compound  case  method  average Zr-O bond distance [Å]  average Zr-N bond distance [Å]  shortest H···H contact between neighboring molecules [Å]  smallest intermolecular C–H separation [Å]  smallest intermolecular O–H separation [Å]
solid Zr(C8H14NO2)2(NEt2)2 (C8H14NO2 has SMILES COCCN=C(C)C=C(C)[O-])  molecular solid crystallizing in P21/c, primitive cell containing 4 formula units  rev-vdW-DF2  2.091  2.250  2.20  2.79  2.68